Calculated properties

Calculations on an interfacial O-vacancy–2H complex at the Al2O3/GaAs(001) interface with Ga termination (0.1 Å into the amorphous Al2O3 from interface 1, the upper cation-terminated (001) face of GaAs against Al2O3) with r2SCAN (remark: one site in one model; includes a wider rearrangement of the stack; a lower structure may be missing; not checked against measurements) yield a binding energy (positive if bound) relative to 2 separate atoms of interstitial H 5.5 Å into the amorphous Al2O3 (Fermi level at mid-gap of GaAs) of 0.38 eV and a binding energy (positive if bound) relative to 2 separate atoms of interstitial H 5.5 Å into the amorphous Al2O3 (Fermi level at the CBM of GaAs) of 1.61 eV.